Calculated properties

At the DFT-r2SCAN level, the (11-20) surface of YZrPSe (R3m) (7.5 Å film) shows a surface energy of 1.4 J/m2.
According to optB88-vdW, GaAg2PdY4(10-10) surface (R-3m) (7.2 Å film) (remark: doubtful: it includes the strain energy of another functional's geometry) has a surface energy of 1.3 J/m2.
At the OFR2 level, indium tantalate(100) surface (Cmmm) (16.9 Å film) (remark: doubtful: it includes the strain energy of another functional's geometry) shows a surface energy of 2.3 J/m2.
At the DFT-PBEsol level, MgKSbCl6(11-20) surface (P312) (6.7 Å film) shows a surface energy of 0.2 J/m2.
According to MACE-MPA-0 (machine-learned potential), La5CS4(110) surface (I4/m) (12.9 Å film) has a surface energy of 0.7 J/m2.
At the DFT-PBEsol level, Sn2Ag2Mg2Sr(10-10) surface (R-3m) (5.4 Å film) shows a surface energy of 0.8 J/m2.
At the DFT-HSE06 level, Pt3Rh(11-20) surface (R-3m) (4.1 Å film) (remark: doubtful: it includes the strain energy of another functional's geometry) shows a surface energy of 2.2 J/m2.
At the HSEsol level, hexagonal Laves phase Re2Lu(10-10) surface (9.2 Å film) (remark: doubtful: it includes the strain energy of another functional's geometry) shows a surface energy of 2.6 J/m2.
According to DFT-r2SCAN, IrNbB3(001) surface (Cmcm) (9.5 Å film) has a surface energy of 2.5 J/m2.
At the DFT-r2SCAN level, ZnSi2O5(001) surface (Cmcm) (14.6 Å film) shows a surface energy of 0.7 J/m2.
According to MS-PBEl, AuCu3-type uranium trialuminide(111) surface (9.7 Å film) (remark: not the ground state; doubtful: it includes the strain energy of another functional's geometry) has a surface energy of 1.6 J/m2.
According to optB88-vdW, Ir2BaAs2(100) surface (I4/mmm) (4.0 Å film) (remark: doubtful: it includes the strain energy of another functional's geometry) has a surface energy of 1.2 J/m2.
At the PET-MAD-S 1.6 (machine-learned potential) level, BiRuAs(010) surface (P2_1/c) (9.7 Å film) shows a surface energy of 1.1 J/m2.
At the DFT-HSE06 level, Al2In3Ti3(10-10) surface (P-62m) (12.8 Å film) (remark: doubtful: it includes the strain energy of another functional's geometry) shows a surface energy of 1.4 J/m2.
At the DFT-r2SCAN level, Sc6SiTe5(010) surface (C2/m) (12.2 Å film) shows a surface energy of 0.6 J/m2.
At the mBEEF level, the (11-20) surface of CaScSe2 (R-3m) (7.9 Å film) (remark: doubtful: it includes the strain energy of another functional's geometry) shows a surface energy of 0.8 J/m2.
At the r²SCAN+rVV10 level, the (10-10) surface of Rh5Co (P-3m1) (9.2 Å film) (remark: doubtful: it includes the strain energy of another functional's geometry) shows a surface energy of 2.9 J/m2.
At the DFT-PBEsol level, Os2YSi2(100) surface (I4/mmm) (4.1 Å film) shows a surface energy of 2.5 J/m2.
According to LAK, Ga2Os(001) surface (Fddd) (4.3 Å film) (remark: doubtful: it includes the strain energy of another functional's geometry) has a surface energy of 1.5 J/m2.
At the DFT-r2SCAN level, MnV10(001) surface (C2/m) (9.7 Å film) shows a surface energy of 2.9 J/m2.
According to MACE-MPA-0 (machine-learned potential), AgRh2Si(110) surface (P4/mmm) (8.1 Å film) has a surface energy of 1.5 J/m2.
According to MACE-MPA-0 (machine-learned potential), PtHfSi2(010) surface (Pmn2_1) (11.4 Å film) has a surface energy of 1.7 J/m2.
According to r²SCAN+SOC, Pb2Lu(101) surface (I4/mmm) (10.9 Å film) has a surface energy of 0.6 J/m2.
At the PET-MAD-S 1.6 (machine-learned potential) level, AgPd5(110) surface (P4/mmm) (11.7 Å film) shows a surface energy of 1.6 J/m2.
At the rev-vdW-DF2 level, In3AgAu6(010) surface (P2_1/m) (4.6 Å film) (remark: doubtful: it includes the strain energy of another functional's geometry) shows a surface energy of 0.8 J/m2.
At the DFT-r2SCAN level, the (001) surface of LiScSi2O6 (C2/c) (10.1 Å film) shows a surface energy of 1.4 J/m2.
According to DFT-r2SCAN, CoMnGe(10-10) surface (P-62m) (15.8 Å film) has a surface energy of 1.6 J/m2.
According to PET-MAD-S 1.6 (machine-learned potential), InPt2Sc(110) surface (P4/mmm) (17.0 Å film) has a surface energy of 1.0 J/m2.
At the DFT-PBEsol level, InNi2La2(100) surface (P4/mbm) (3.8 Å film) shows a surface energy of 1.1 J/m2.
According to r²SCAN+rVV10, Sr2Zn2GeSn(11-20) surface (P-6m2) (4.5 Å film) has a surface energy of 0.9 J/m2.
According to DFT (LDA), the (100) surface of Ag3Sn (Imm2) (9.4 Å film) (remark: doubtful: it includes the strain energy of another functional's geometry) has a surface energy of 1.0 J/m2.
According to LDA+SOC, hexagonal close-packed tin(0001) surface (5.3 Å film) (remark: doubtful: it includes the strain energy of another functional's geometry) has a surface energy of 0.4 J/m2. In experiments on Sn (I41/amd), the mean surface energy is 0.685 J/m² (at the melting point).